Computed values

With r2SCAN meta-GGA, we obtain for the 193Ir Mössbauer effect in Bi2Ir2TiZr [No. 6] a mean isomer shift δ with respect to metallic iridium of 0.33 mm/s.
With r2SCAN meta-GGA, we obtain for the 193Ir Mössbauer effect in Ir6PuSi4 [No. 187] a mean isomer shift δ with respect to metallic iridium of -0.52 mm/s.
With r2SCAN meta-GGA, we obtain for the 193Ir Mössbauer effect in Al2CoCuIr2Zr2 [No. 115] a mean isomer shift δ with respect to metallic iridium of 1.25 mm/s.
Calculations on the 193Ir Mössbauer effect in Ir3La5 [No. 130] with r2SCAN meta-GGA yield a mean isomer shift δ with respect to metallic iridium of 2.58 mm/s.
With r2SCAN meta-GGA, we obtain for the 193Ir Mössbauer effect in As3IrO9 [No. 2] a mean isomer shift δ with respect to metallic iridium of -2.43 mm/s.
With r2SCAN meta-GGA, we obtain for the 193Ir Mössbauer effect in Ir2LaSb2 [No. 129] a mean isomer shift δ with respect to metallic iridium of -0.59 mm/s.
With r2SCAN meta-GGA, we obtain for the 193Ir Mössbauer effect in Ir3La6Se [No. 11] a mean isomer shift δ with respect to metallic iridium of 3.48 mm/s.
Calculations on the 193Ir Mössbauer effect in Ge4Ir3MnSr2 [No. 115] with r2SCAN meta-GGA yield a mean isomer shift δ with respect to metallic iridium of 0.51 mm/s.